Computed values

DFT (LDA) predicts that a neutral manganese vacancy in manganese monoselenide (MnSe) (P-3m1) (36-atom cell, Se-rich growth conditions) (remark: doubtful: it includes the strain energy of another functional's geometry) has a defect formation energy of -0.48 eV.
PBEsol+D3 predicts that GeSiP2 (Cm) (remark: doubtful: the gap is so narrow that the bands may be inverted) has a CBM effective mass of 0.31 m₀.